Relaxed structures from a DFT study of an As vacancy near the interface of HfO2 on Ga-terminated GaAs(001)

They can include metastable forms and reference structures, such as a clean host or a free molecule. Learned potentials proposed many of the starting structures, and made any amorphous part.

A periodic cell (As39Ga48H2Hf38O87, charge -4, net moment 1 μB), relaxed in r2SCAN:
214
Lattice="11.3358 0 0 0 11.3358 0 0.2078 -0.655 27.7449" pbc="T T T"
Ga 3.443 10.688 0.246
Ga 8.265 0.425 0.265
Ga 5.497 8.405 0.25
Ga 11.031 3.085 0.429
Ga 5.848 2.717 0.463
Ga 2.472 5.613 0.492
Ga 0.342 8.234 0.585
Ga 8.643 5.625 0.771
As 4.252 1.317 1.646
As 7.16 9.847 1.575
As 4.16 6.971 1.745
As 9.861 1.445 1.794
As 1.524 9.964 1.76
As 1.311 4.123 1.928
As 7.068 4.23 1.923
As 10.066 7.088 2.01
Ga 5.724 11.261 3.098
Ga 11.339 -0.049 3.186
Ga 2.889 2.706 3.228
Ga 2.797 8.466 3.208
Ga 8.541 8.579 3.221
Ga 8.495 2.812 3.31
Ga 5.602 5.646 3.262
Ga 0.046 5.609 3.442
As 7.081 1.333 4.636
As 7.092 7.088 4.58
As 4.285 9.878 4.574
As 1.395 1.369 4.65
As 4.222 4.214 4.683
As 9.88 4.194 4.729
As 1.487 7.09 4.715
As 9.943 9.932 4.675
Ga 5.703 8.484 6.034
Ga 2.845 -0.074 6.05
Ga 8.515 -0.033 6.101
Ga 5.69 2.785 6.073
Ga 8.528 5.72 6.101
Ga 11.287 8.421 6.117
Ga 11.346 2.843 6.173
Ga 2.828 5.677 6.19
As 9.958 1.327 7.51
As 4.276 1.352 7.479
Ga 1.552 4.138 7.487
As 7.161 4.174 7.496
As 10.095 6.866 7.546
As 4.364 7.061 7.494
As 1.481 9.801 7.504
As 7.127 9.846 7.464
Ga 8.607 8.349 8.759
Ga 0.074 -0.094 8.913
Ga 5.718 -0.079 8.876
Ga 5.745 5.591 8.915
Ga 2.893 2.807 8.952
Ga 8.655 2.806 8.989
Ga 2.855 8.322 8.992
As 1.387 6.64 10.04
As 10.218 4.318 10.125
As 1.573 1.297 10.328
As 7.181 1.29 10.308
As 7.213 7.013 10.308
As 4.356 9.814 10.316
As 9.951 9.755 10.264
As 4.38 4.135 10.376
Ga 0.085 8.165 11.441
Ga 0.144 2.82 11.58
Ga 8.696 5.525 11.605
Ga 8.515 -0.208 11.748
Ga 2.962 -0.113 11.736
Ga 5.816 2.722 11.734
Ga 2.863 5.569 11.687
Ga 5.793 8.424 11.74
As 1.493 9.604 12.831
As 10.122 1.304 12.896
As 7.237 4.218 13.125
As 4.356 6.973 13.079
As 9.986 6.966 13.138
As 4.397 1.344 13.204
As 1.536 4.074 13.248
As 7.085 9.77 13.353
Ga 11.196 10.827 14.041
Ga 8.64 2.61 14.223
Ga 2.781 8.264 14.377
Ga 5.609 5.452 14.477
Ga 0.29 5.784 14.465
Ga 3.269 2.965 14.645
Ga 6.026 0.288 14.695
Ga 8.73 8.448 14.665
O 7.584 1.284 14.928
O 9.849 9.907 14.968
O 1.645 6.94 15.088
O 4.324 4.352 15.345
H 3.276 9.22 15.516
O 0.627 -0.182 15.727
O 9.094 2.943 16.041
O 3.16 1.992 16.198
O 5.974 6.042 16.215
O 11.144 5.404 16.279
O 8.248 7.771 16.395
O 5.875 0.75 16.538
O 10.905 8.063 16.518
O 5.503 9.044 16.797
Hf 10.524 10.144 16.935
Hf 1.716 0.866 17.027
Hf 7.874 1.435 16.998
Hf 1.39 6.934 17.124
O 8.813 -0.216 17.208
O 0.789 2.707 17.164
O 3.465 7.192 17.155
O 3.389 -0.266 17.287
Hf 10.441 3.795 17.278
Hf 4.256 5.209 17.268
Hf 6.449 7.538 17.488
O 2.22 5.081 17.632
O 1.675 8.93 17.758
Hf 3.77 9.187 17.803
Hf 9.732 7.315 17.93
Hf 4.612 1.39 17.991
O 11.424 0.235 18.186
O 4.107 3.453 18.308
O 9.258 5.288 18.304
O 6.619 2.047 18.59
O 9.231 2.297 18.554
O 5.36 6.068 18.726
O 10.326 9.139 18.756
Hf 1.996 3.511 18.873
O 0.209 6.891 18.896
O 7.919 7.815 18.945
O 2.503 1.501 18.984
O 11.286 3.864 19.193
O 5.025 8.488 19.334
O 5.002 0.08 19.421
Hf 0.91 8.95 19.657
Hf 10.618 1.102 19.828
O 2.558 7.306 20.032
O 2.758 10.054 20.018
Hf 9.638 4.693 20.191
Hf 7.697 2.105 20.287
O 8.857 0.414 20.406
Hf 4.528 6.745 20.542
O 2.297 4.572 20.581
O 0.254 10.722 20.652
O 7.729 4.101 20.846
Hf 4.898 9.997 20.8
Hf 7.936 8.038 20.893
O 0.821 1.865 21.033
Hf 2.343 0.426 21.11
O 9.744 2.725 21.062
O 9.288 6.532 21.099
O 5.037 4.746 21.296
O 6.45 6.791 21.354
O 6.783 9.68 21.379
O 11.161 5.057 21.539
Hf 1.446 6.369 21.471
O 0.494 8.177 21.511
O 9.281 9.39 21.633
O 3.509 2.179 21.72
O 6.818 1.165 21.815
O 4.376 8.331 21.944
O 4.161 -0.088 22.174
Hf 8.134 -0.371 22.299
Hf 3.409 4.065 22.257
Hf 6.674 4.919 22.449
O 3.224 6.21 22.419
Hf 11.266 3.087 22.453
Hf 11.114 9.864 22.625
O 1.647 10.764 22.735
O 9.98 0.236 23.093
Hf 10.048 6.284 23.102
O 1.632 3.881 23.21
O 7.981 6.226 23.323
Hf 4.696 1.46 23.41
O 9.913 4.206 23.531
O 0.699 6.401 23.506
O 6.328 3.044 23.56
O 10.165 8.304 23.726
Hf 4.155 7.637 23.841
O 0.37 1.971 24.042
O 5.535 5.62 24.043
O 7.884 10.26 24.15
O 3.884 3.426 24.22
O 6.094 7.983 24.439
O 4.359 9.73 24.384
O 3.008 1.111 24.533
O 2.267 8.306 24.501
Hf 2.446 10.38 24.714
O 5.956 0.663 24.77
O 11.51 10.264 24.768
Hf 1.915 2.958 25.108
Hf 10.568 0.73 25.171
O 3.314 6.163 25.234
Hf 6.219 9.826 25.209
O 9.128 2.151 25.27
O 9.635 6.236 25.252
Hf 7.396 6.514 25.292
Hf 7.113 2.344 25.356
Hf 1.36 6.614 25.422
O 7.749 4.374 25.494
Hf 9.849 4.228 25.575
O 0.606 4.574 25.564
Hf 9.859 8.869 25.6
Hf 4.721 4.736 25.727
O 8.004 8.314 26.089
O 9.578 -0.614 26.5
O 0.485 1.821 26.481
O 11.366 7.959 26.522
O 5.679 3.073 26.613
O 2.597 10.551 26.609
O 3.058 3.923 26.674
O 5.836 6.27 26.669
O 5.359 9.332 26.996
O 7.306 1.031 27.202
H 8.23 5.919 27.416
O 1.69 6.34 27.505
O 9.997 3.757 27.573

A periodic cell (As39Ga48H2Hf38O87, charge -4, net moment 1 μB), relaxed in r2SCAN:
214
Lattice="11.3358 0 0 0 11.3358 0 0.2078 -0.655 27.7449" pbc="T T T"
Ga 3.396 10.881 0.228
Ga 8.335 0.424 0.28
Ga 5.539 8.342 0.289
Ga 11.09 3.075 0.427
Ga 5.95 2.721 0.476
Ga 2.506 5.548 0.495
Ga 0.422 8.183 0.603
Ga 8.712 5.622 0.777
As 7.224 9.819 1.549
As 4.379 1.303 1.652
As 4.214 6.89 1.745
As 1.695 9.866 1.739
As 9.965 1.415 1.797
As 1.361 4.081 1.946
As 7.205 4.186 1.946
As 10.135 7.076 2.019
Ga 5.839 11.22 3.124
Ga 0.245 0.014 3.197
Ga 2.918 2.599 3.237
Ga 5.71 5.602 3.239
Ga 2.906 8.372 3.248
Ga 8.617 8.572 3.221
Ga 8.698 2.848 3.402
Ga 0.038 5.545 3.482
As 7.226 1.304 4.618
As 4.317 4.142 4.583
As 7.156 7.071 4.569
As 4.378 9.819 4.563
As 10.071 9.953 4.607
As 1.554 7.001 4.709
As 1.422 1.468 4.752
As 10.149 4.06 4.933
Ga 2.896 -0.079 5.935
Ga 5.762 2.727 6.004
Ga 8.58 5.585 5.968
Ga 0.081 8.441 6.04
Ga 8.733 0.051 6.148
Ga 2.775 5.38 6.135
Ga 5.74 8.419 6.054
Ga 1.219 3.867 7.243
As 4.359 1.27 7.396
As 10.253 1.561 7.37
As 4.3 6.938 7.409
As 9.932 7.041 7.421
As 7.196 9.867 7.394
As 7.169 4.16 7.461
As 1.503 9.849 7.47
Ga 2.804 2.708 8.642
Ga 11.349 5.418 8.627
Ga 5.759 -0.109 8.815
Ga 11.354 -0.034 8.848
Ga 8.655 2.677 8.83
Ga 8.528 8.427 8.818
Ga 5.704 5.555 8.867
Ga 2.888 8.347 8.852
As 4.255 4.072 10.213
As 1.417 6.829 10.163
As 1.583 1.296 10.256
As 7.158 1.297 10.274
As 9.973 4.194 10.297
As 7.146 7.008 10.287
As 4.343 9.812 10.263
As 9.927 9.809 10.262
Ga 11.335 8.271 11.514
Ga 5.731 2.739 11.637
Ga 0.189 2.781 11.571
Ga 2.858 5.486 11.649
Ga 8.471 -0.179 11.735
Ga 2.946 -0.096 11.688
Ga 8.565 5.595 11.693
Ga 5.746 8.434 11.716
As 10.085 1.335 12.886
As 1.474 9.66 12.85
As 4.297 6.965 13.03
As 7.136 4.207 13.123
As 4.379 1.355 13.175
As 1.503 4.081 13.245
As 9.94 6.995 13.165
As 7.041 9.784 13.34
Ga 11.155 10.869 14.048
Ga 8.598 2.638 14.222
Ga 2.746 8.266 14.357
Ga 5.544 5.471 14.469
Ga 0.252 5.794 14.469
Ga 3.252 2.962 14.632
Ga 6.002 0.313 14.681
Ga 8.68 8.485 14.673
O 7.579 1.28 14.927
O 9.811 9.936 14.972
O 1.614 6.945 15.083
O 4.27 4.371 15.345
H 3.28 9.197 15.498
O 0.583 -0.157 15.736
O 9.053 2.966 16.047
O 3.128 2 16.187
O 5.921 6.075 16.201
O 11.104 5.419 16.281
O 8.212 7.792 16.396
O 5.843 0.788 16.525
O 10.878 8.085 16.513
O 5.472 9.072 16.821
Hf 10.489 10.161 16.942
Hf 1.683 0.883 17.028
Hf 7.843 1.45 17.002
Hf 1.363 6.958 17.122
O 8.778 -0.2 17.222
O 0.76 2.725 17.159
O 3.434 7.215 17.172
O 3.355 -0.253 17.274
Hf 10.41 3.806 17.283
Hf 4.22 5.229 17.268
Hf 6.412 7.553 17.491
O 2.187 5.1 17.632
O 1.643 8.95 17.765
Hf 3.738 9.211 17.827
Hf 9.704 7.322 17.919
Hf 4.579 1.399 17.985
O 11.392 0.25 18.195
O 4.078 3.464 18.298
O 9.239 5.297 18.312
O 6.587 2.047 18.605
O 9.199 2.315 18.566
O 5.334 6.072 18.729
O 10.29 9.145 18.758
Hf 1.973 3.527 18.872
O 0.185 6.908 18.886
O 7.894 7.806 18.939
O 2.475 1.515 18.979
O 11.266 3.867 19.198
O 4.997 8.486 19.346
O 4.957 0.067 19.4
Hf 0.872 8.957 19.665
Hf 10.596 1.119 19.839
O 2.726 10.063 20.018
O 2.541 7.325 20.053
Hf 9.626 4.704 20.198
Hf 7.668 2.12 20.296
O 8.832 0.439 20.424
O 2.293 4.59 20.576
Hf 4.517 6.753 20.556
O 0.214 10.73 20.661
O 7.719 4.113 20.849
Hf 4.875 10.001 20.802
Hf 7.924 8.044 20.883
O 0.807 1.875 21.038
Hf 2.33 0.439 21.112
O 9.733 2.739 21.08
O 9.273 6.536 21.105
O 5.048 4.752 21.312
O 6.773 9.694 21.313
O 6.44 6.806 21.366
O 11.16 5.082 21.538
Hf 1.448 6.383 21.493
O 0.459 8.177 21.519
O 9.254 9.392 21.645
O 3.51 2.18 21.695
O 6.761 1.169 21.818
O 4.379 8.344 21.967
O 4.142 -0.089 22.181
Hf 3.41 4.061 22.241
Hf 8.086 -0.374 22.293
O 3.234 6.213 22.426
Hf 11.266 3.115 22.455
Hf 6.685 4.94 22.468
Hf 11.084 9.873 22.636
O 1.626 10.766 22.73
Hf 10.048 6.312 23.105
O 9.916 0.195 23.154
O 1.642 3.889 23.208
O 7.982 6.269 23.341
Hf 4.725 1.468 23.397
O 9.917 4.24 23.537
O 0.699 6.428 23.518
O 6.369 3.052 23.566
O 10.136 8.331 23.745
Hf 4.162 7.643 23.864
O 0.36 1.966 24.014
O 5.559 5.637 24.056
O 7.677 10.279 24.102
O 3.917 3.422 24.195
O 4.368 9.762 24.427
O 2.999 1.122 24.494
O 2.297 8.31 24.523
O 6.057 7.998 24.56
Hf 2.436 10.397 24.692
O 5.901 0.711 24.84
O 0.192 10.253 24.774
Hf 1.93 2.937 25.094
Hf 10.583 0.732 25.183
O 3.343 6.152 25.232
O 9.155 2.167 25.286
O 9.655 6.276 25.27
Hf 7.414 6.531 25.317
Hf 6.171 9.848 25.315
Hf 7.136 2.351 25.362
Hf 1.393 6.584 25.435
O 7.772 4.391 25.488
Hf 9.863 4.248 25.587
O 0.623 4.577 25.55
Hf 9.914 8.826 25.644
Hf 4.748 4.72 25.726
O 8.014 8.352 26.11
O 0.527 1.822 26.457
O 11.435 7.939 26.544
O 9.591 10.702 26.472
O 5.734 3.091 26.639
O 3.083 3.891 26.645
O 2.536 10.644 26.591
O 5.867 6.245 26.689
O 5.118 9.267 27.143
O 7.348 0.99 27.184
H 8.287 5.903 27.409
O 1.748 6.29 27.502
O 10.06 3.755 27.563

A periodic cell (As39Ga48H2Hf38O87, charge -3), relaxed in r2SCAN:
214
Lattice="11.3358 0 0 0 11.3358 0 0.2078 -0.655 27.7449" pbc="T T T"
Ga 3.398 10.892 0.221
Ga 8.344 0.42 0.279
Ga 5.544 8.342 0.275
Ga 11.093 3.075 0.416
Ga 5.968 2.721 0.477
Ga 2.509 5.551 0.485
Ga 0.422 8.193 0.597
Ga 8.72 5.621 0.774
As 7.227 9.817 1.544
As 4.388 1.307 1.649
As 4.222 6.891 1.736
As 1.69 9.882 1.741
As 9.972 1.416 1.798
As 1.362 4.083 1.936
As 7.231 4.178 1.959
As 10.142 7.076 2.015
Ga 5.844 11.22 3.11
Ga 0.236 0.014 3.195
Ga 2.912 2.595 3.215
Ga 5.725 5.607 3.218
Ga 2.917 8.382 3.224
Ga 8.622 8.57 3.205
Ga 8.716 2.837 3.415
Ga 0.035 5.534 3.468
As 7.218 1.304 4.617
As 4.334 4.137 4.555
As 7.164 7.069 4.558
As 4.382 9.822 4.552
As 10.071 9.941 4.605
As 1.433 1.461 4.74
As 1.548 7.017 4.675
As 10.16 4.066 4.944
Ga 2.887 -0.093 5.92
Ga 5.758 2.728 6.005
Ga 2.895 5.501 6.032
Ga 8.57 5.574 5.956
Ga 0.083 8.437 6.041
Ga 5.765 8.439 6.027
Ga 8.715 0.033 6.128
As 4.357 1.249 7.381
As 10.205 1.518 7.372
As 4.345 6.983 7.419
As 9.906 7.045 7.406
As 7.198 9.87 7.402
Ga 1.523 4.189 7.498
As 7.165 4.154 7.457
As 1.496 9.846 7.467
Ga 2.863 2.632 8.718
Ga 11.255 5.471 8.693
Ga 5.751 -0.117 8.819
Ga 11.326 -0.057 8.843
Ga 8.628 2.651 8.825
Ga 8.519 8.424 8.826
Ga 5.718 5.551 8.868
Ga 2.883 8.359 8.852
As 4.271 4.077 10.232
As 1.421 6.838 10.174
As 1.554 1.27 10.261
As 7.144 1.284 10.281
As 9.941 4.166 10.302
As 7.141 7.006 10.291
As 4.339 9.806 10.265
As 9.915 9.797 10.272
Ga 11.326 8.269 11.531
Ga 0.184 2.778 11.578
Ga 8.46 -0.189 11.747
Ga 2.937 -0.109 11.692
Ga 5.729 2.721 11.656
Ga 2.849 5.479 11.664
Ga 8.553 5.59 11.7
Ga 5.739 8.429 11.723
As 10.077 1.329 12.881
As 1.469 9.653 12.856
As 4.291 6.959 13.026
As 7.127 4.199 13.125
As 4.362 1.347 13.175
As 1.493 4.078 13.245
As 9.934 6.985 13.167
As 7.031 9.775 13.345
Ga 11.149 10.865 14.051
Ga 8.587 2.624 14.222
Ga 2.747 8.26 14.363
Ga 5.534 5.468 14.471
Ga 0.248 5.793 14.477
Ga 3.242 2.96 14.636
Ga 5.992 0.306 14.687
Ga 8.677 8.481 14.68
O 7.572 1.265 14.919
O 9.805 9.934 14.965
O 1.612 6.941 15.081
O 4.261 4.369 15.338
H 3.297 9.202 15.477
O 0.576 -0.158 15.731
O 9.044 2.962 16.036
O 3.121 1.994 16.18
O 5.911 6.079 16.194
O 11.097 5.413 16.275
O 8.203 7.789 16.391
O 5.835 0.786 16.52
O 10.872 8.082 16.508
O 5.461 9.079 16.832
Hf 10.484 10.158 16.944
Hf 1.676 0.88 17.028
Hf 7.838 1.445 17.002
Hf 1.361 6.961 17.126
O 8.77 -0.208 17.215
O 0.757 2.724 17.152
O 3.43 7.222 17.175
O 3.349 -0.254 17.269
Hf 10.403 3.799 17.281
Hf 4.214 5.23 17.269
Hf 6.4 7.557 17.494
O 2.183 5.101 17.629
O 1.637 8.953 17.764
Hf 9.698 7.318 17.916
Hf 3.731 9.218 17.851
Hf 4.572 1.394 17.986
O 11.384 0.249 18.191
O 4.073 3.462 18.29
O 9.236 5.293 18.308
O 6.583 2.036 18.604
O 9.195 2.31 18.556
O 5.329 6.069 18.726
O 10.284 9.142 18.756
Hf 1.969 3.527 18.869
O 0.18 6.906 18.881
O 7.89 7.805 18.933
O 2.471 1.513 18.975
O 11.262 3.862 19.194
O 4.949 0.052 19.392
O 5.004 8.481 19.353
Hf 0.866 8.954 19.665
Hf 10.595 1.118 19.839
O 2.725 10.057 20.011
O 2.539 7.324 20.05
Hf 9.625 4.705 20.196
Hf 7.665 2.119 20.295
O 8.829 0.44 20.423
O 2.292 4.588 20.573
Hf 4.517 6.75 20.557
O 0.214 10.729 20.659
O 7.718 4.113 20.846
Hf 4.878 9.998 20.808
Hf 7.923 8.045 20.879
O 0.807 1.872 21.038
Hf 2.33 0.435 21.11
O 9.732 2.739 21.076
O 9.273 6.538 21.1
O 5.048 4.749 21.311
O 6.773 9.693 21.32
O 6.44 6.804 21.363
O 11.16 5.082 21.536
Hf 1.45 6.382 21.494
O 0.455 8.173 21.519
O 9.254 9.393 21.644
O 3.509 2.176 21.694
O 6.758 1.17 21.818
O 4.376 8.342 21.968
O 4.14 -0.092 22.182
Hf 3.409 4.057 22.236
Hf 8.088 -0.372 22.293
O 3.235 6.211 22.426
Hf 11.266 3.116 22.451
Hf 6.686 4.942 22.462
Hf 11.084 9.87 22.634
O 1.626 10.763 22.729
Hf 10.049 6.315 23.1
O 9.919 0.197 23.151
O 1.642 3.889 23.207
O 7.985 6.269 23.336
Hf 4.726 1.466 23.397
O 9.919 4.243 23.536
O 0.699 6.428 23.52
O 6.37 3.054 23.571
O 10.133 8.331 23.744
Hf 4.165 7.642 23.864
O 0.359 1.969 24.016
O 5.564 5.64 24.056
O 7.684 10.286 24.108
O 3.919 3.421 24.194
O 4.369 9.763 24.43
O 2.999 1.122 24.495
O 2.299 8.309 24.524
O 6.061 8.003 24.555
Hf 2.437 10.396 24.689
O 5.901 0.714 24.845
O 0.19 10.251 24.773
Hf 1.931 2.937 25.09
Hf 10.582 0.73 25.176
O 3.347 6.148 25.234
O 9.155 2.168 25.287
O 9.651 6.28 25.272
Hf 7.414 6.534 25.308
Hf 6.176 9.852 25.312
Hf 7.139 2.354 25.359
Hf 1.397 6.585 25.431
O 7.773 4.395 25.492
Hf 9.865 4.251 25.581
O 0.626 4.58 25.556
Hf 9.912 8.824 25.643
Hf 4.753 4.717 25.719
O 8.01 8.354 26.114
O 0.528 1.819 26.456
O 11.435 7.939 26.546
O 9.597 10.7 26.479
O 3.089 3.89 26.647
O 2.531 10.644 26.592
O 5.745 3.093 26.653
O 5.869 6.248 26.687
O 5.115 9.27 27.148
O 7.356 0.984 27.192
H 8.277 5.904 27.426
O 1.758 6.304 27.508
O 10.062 3.754 27.563

A periodic cell (As39Ga48H2Hf38O87, charge -2, net moment 1 μB), relaxed in r2SCAN:
214
Lattice="11.3358 0 0 0 11.3358 0 0.2078 -0.655 27.7449" pbc="T T T"
Ga 3.407 10.89 0.214
Ga 8.352 0.412 0.277
Ga 5.553 8.337 0.263
Ga 11.103 3.074 0.407
Ga 5.986 2.72 0.48
Ga 2.524 5.55 0.477
Ga 0.433 8.192 0.597
Ga 8.733 5.613 0.776
As 7.236 9.81 1.545
As 4.4 1.304 1.647
As 4.239 6.89 1.736
As 1.699 9.883 1.747
As 9.986 1.412 1.796
As 1.376 4.081 1.928
As 7.261 4.167 1.977
As 10.155 7.07 2.022
Ga 5.854 11.217 3.1
Ga 0.236 0.014 3.189
Ga 2.924 2.595 3.196
Ga 5.75 5.611 3.206
Ga 2.935 8.383 3.217
Ga 8.633 8.567 3.201
Ga 8.743 2.81 3.426
Ga 0.068 5.537 3.455
As 4.356 4.133 4.53
As 7.224 1.296 4.62
As 7.181 7.066 4.564
As 4.389 9.827 4.552
As 10.076 9.938 4.607
As 1.447 1.466 4.732
As 1.562 7.021 4.673
As 10.184 4.088 4.953
Ga 2.884 -0.096 5.923
Ga 5.77 2.738 5.99
Ga 2.919 5.48 5.997
Ga 8.573 5.576 5.982
Ga 0.094 8.438 6.035
Ga 5.76 8.428 6.023
Ga 8.711 0.021 6.125
As 4.336 1.28 7.362
As 10.192 1.514 7.365
Ga 1.436 4.162 7.368
As 4.333 6.971 7.411
As 9.928 7.037 7.411
As 7.183 9.866 7.397
As 7.164 4.152 7.46
As 1.493 9.85 7.466
Ga 5.732 -0.109 8.83
Ga 11.311 -0.06 8.834
Ga 2.858 2.641 8.761
Ga 8.615 2.641 8.822
Ga 11.24 5.456 8.761
Ga 2.877 8.357 8.84
Ga 8.51 8.421 8.84
Ga 5.716 5.558 8.86
As 4.256 4.1 10.224
As 1.421 6.837 10.171
As 1.522 1.278 10.257
As 7.131 1.286 10.278
As 9.916 4.146 10.319
As 7.13 7.005 10.292
As 4.322 9.807 10.257
As 9.902 9.803 10.269
Ga 11.305 8.27 11.53
Ga 0.169 2.779 11.605
Ga 2.929 -0.105 11.691
Ga 5.709 2.715 11.655
Ga 2.838 5.487 11.681
Ga 8.537 5.597 11.713
Ga 5.729 8.436 11.726
Ga 8.446 -0.187 11.757
As 1.455 9.652 12.842
As 10.062 1.326 12.889
As 4.283 6.965 13.022
As 7.107 4.198 13.119
As 4.345 1.351 13.171
As 1.482 4.088 13.249
As 9.924 6.989 13.169
As 7.02 9.777 13.343
Ga 11.136 10.858 14.054
Ga 8.572 2.625 14.229
Ga 2.743 8.27 14.364
Ga 5.525 5.48 14.475
Ga 0.24 5.807 14.491
Ga 3.232 2.971 14.64
Ga 5.981 0.31 14.686
Ga 8.664 8.484 14.691
O 7.567 1.258 14.914
O 9.789 9.936 14.963
O 1.611 6.95 15.08
O 4.252 4.379 15.33
H 3.31 9.224 15.449
O 0.564 -0.16 15.726
O 9.028 2.967 16.035
O 3.111 1.998 16.172
O 5.901 6.095 16.19
O 11.083 5.42 16.274
O 8.195 7.795 16.392
O 5.819 0.802 16.506
O 10.871 8.091 16.505
O 5.455 9.099 16.851
Hf 10.471 10.162 16.949
Hf 1.661 0.886 17.021
Hf 7.825 1.446 17.006
O 0.752 2.734 17.139
Hf 1.369 6.978 17.132
O 3.332 -0.248 17.242
O 8.754 -0.207 17.213
O 3.436 7.242 17.186
Hf 10.394 3.8 17.282
Hf 4.209 5.24 17.27
Hf 6.384 7.568 17.508
O 2.179 5.112 17.627
O 1.64 8.966 17.771
Hf 9.696 7.317 17.911
Hf 3.733 9.251 17.889
Hf 4.558 1.387 17.98
O 11.37 0.26 18.185
O 4.066 3.463 18.279
O 9.238 5.295 18.31
O 6.566 2.013 18.616
O 9.181 2.313 18.556
O 5.329 6.06 18.726
O 10.279 9.144 18.755
Hf 1.969 3.531 18.863
O 0.181 6.914 18.876
O 7.89 7.804 18.932
O 2.468 1.513 18.967
O 11.259 3.853 19.192
O 4.937 -0.019 19.332
O 5.019 8.465 19.365
Hf 0.86 8.951 19.668
Hf 10.594 1.123 19.844
O 2.724 10.051 20.011
O 2.54 7.321 20.053
Hf 9.627 4.704 20.198
Hf 7.661 2.119 20.297
O 8.83 0.443 20.427
O 2.294 4.586 20.57
Hf 4.519 6.744 20.558
O 0.217 10.73 20.658
O 7.72 4.112 20.845
Hf 4.887 9.989 20.815
Hf 7.926 8.043 20.878
O 0.809 1.87 21.042
Hf 2.325 0.428 21.114
O 9.735 2.74 21.08
O 9.276 6.538 21.101
O 5.053 4.743 21.313
O 6.778 9.69 21.331
O 6.444 6.801 21.366
O 11.165 5.082 21.537
Hf 1.456 6.381 21.498
O 0.454 8.169 21.523
O 9.257 9.393 21.645
O 3.51 2.171 21.69
O 6.749 1.164 21.816
O 4.377 8.339 21.97
O 4.144 -0.091 22.173
Hf 3.41 4.05 22.23
Hf 8.093 -0.372 22.294
O 3.241 6.206 22.429
Hf 11.27 3.116 22.452
Hf 6.691 4.943 22.459
Hf 11.085 9.867 22.637
O 1.63 10.755 22.732
Hf 10.055 6.317 23.098
O 9.925 0.198 23.153
O 1.647 3.888 23.211
O 7.992 6.268 23.336
Hf 4.734 1.464 23.393
O 9.925 4.245 23.54
O 0.704 6.428 23.526
O 6.381 3.054 23.575
O 10.134 8.33 23.747
Hf 4.172 7.639 23.865
O 0.363 1.97 24.02
O 5.574 5.643 24.058
O 7.694 10.291 24.114
O 3.928 3.417 24.192
O 4.375 9.766 24.43
O 3.005 1.118 24.493
O 2.309 8.305 24.53
O 6.068 8.006 24.555
Hf 2.442 10.394 24.691
O 5.906 0.717 24.849
O 0.193 10.245 24.776
Hf 1.94 2.933 25.087
Hf 10.586 0.726 25.172
O 3.356 6.142 25.237
O 9.161 2.167 25.294
O 9.654 6.283 25.279
Hf 7.42 6.536 25.303
Hf 6.183 9.855 25.31
Hf 7.147 2.356 25.358
Hf 1.407 6.581 25.432
O 7.78 4.398 25.5
Hf 9.873 4.253 25.58
O 0.635 4.578 25.564
Hf 9.918 8.818 25.646
Hf 4.765 4.712 25.713
O 8.013 8.354 26.122
O 0.537 1.813 26.459
O 9.608 10.695 26.488
O 3.103 3.886 26.649
O 11.442 7.933 26.554
O 2.532 10.642 26.596
O 5.761 3.093 26.665
O 5.877 6.249 26.688
O 7.364 0.974 27.203
O 5.123 9.271 27.154
H 8.275 5.903 27.451
O 1.775 6.308 27.517
O 10.072 3.752 27.567
